At the r²SCAN level, a (100)-oriented surface of tetragonal BaNa2Se4Si [I-42m] (film thickness 11.1 Å) shows a surface energy per unit area of 0.35 J m⁻². At the HISS level, a (11-20)-oriented surface of rhombohedral AgNiPt2 [R-3m] (film thickness 4.1 Å) (remark: doubtful: it includes the strain energy of another functional's geometry) shows a surface energy per unit area of 1.75 J m⁻².